Computed values

We ran PBEsol on Sc2AgCu in Cmcm and found that its electronic density of states near the Fermi level (within about 0.2 eV) is 0.746 states/eV per atom, its G_VRH is 31.94 GPa, its Hill Young's modulus EH is 86.05 GPa, its ν (Hill average) is 0.347, its longitudinal sound velocity vl (polycrystalline) is 4.757 km s⁻¹ and its isotropic aggregate VS is 2.302 km s⁻¹. When orthorhombic Nb5Mo in Cmmm (under uniaxial strain of -1.2% in the [010] direction) is calculated with HSE06 (remark: doubtful: differences from other cells or methods may come from unequal k-meshes, smearings or other settings), the electronic density of states near the Fermi level (within about 0.2 eV) is 0.889 states/eV per atom, the energy difference ΔE with respect to the unstrained lattice is 0.872 meV atom⁻¹ and the stress along the uniaxial loading direction (positive for tension) is -1.498 GPa. When YSc2Rh3 in P4/mmm is calculated with SCAN (remark: doubtful), the electronic density of states near the Fermi level (within about 0.2 eV) is 0.317 states/eV per atom. When hexagonal Ta4InGeN2 in P-6m2 (in the V4InGeN2 lattice) is calculated with optB86b-vdW, the electronic density of states near the Fermi level (within about 0.2 eV) is 0.380 states/eV per atom. We ran PBEsol on cubic SrCa3Cu in Pm-3m (remark: doubtful) and found that its electronic density of states near the Fermi level (within about 0.2 eV) is 1.168 states/eV per atom. When CaMg6Y in P4/mmm is calculated with LDA, the electronic density of states near the Fermi level (within about 0.2 eV) is 0.789 states/eV per atom. When YPdAl5 in P4/mmm (on the lattice of YNiAl5) is calculated with vdW-DF-cx, the electronic density of states near the Fermi level (within about 0.2 eV) is 0.295 states/eV per atom. We ran LDA on AgGeBi in P3m1 and found that its electronic density of states near the Fermi level (within about 0.2 eV) is 0.422 states/eV per atom and its avg. Fermi velocity vF is 8.484 10⁵ m/s. We ran HSE06 on trigonal SrIr2O6 in P-31m and found that its electronic density of states near the Fermi level (within about 0.2 eV) is 0.111 states/eV per atom, its spin polarisation near the Fermi level is -100 % and its highest spin moment of any atom is 1.102 μB. We ran LDA on tetragonal Pt2AgGa in P4/mmm and found that its electronic density of states near the Fermi level (within about 0.2 eV) is 0.225 states/eV per atom and its avg. Fermi velocity vF is 10.72 10⁵ m/s. When orthorhombic Nb2TaMo in Cmm2 is calculated with r²SCAN, the electronic density of states near the Fermi level (within about 0.2 eV) is 1.006 states/eV per atom, the avg. Fermi velocity vF is 5.055 10⁵ m/s, the orientationally averaged unscreened plasma frequency is 7.413 eV and the ρ0λ averaged over transport directions is 6.044 10⁻¹⁶ Ω m². We ran HSE06 on tetragonal LaCoP in I41md ((001) biaxial strain, ε = +0.8%) and found that its electronic density of states near the Fermi level (within about 0.2 eV) is 0.529 states/eV per atom, its energy difference ΔE with respect to the unstrained lattice is 1.529 meV atom⁻¹ and its average of the two in-plane principal stresses (tension taken as positive) is 1.571 GPa.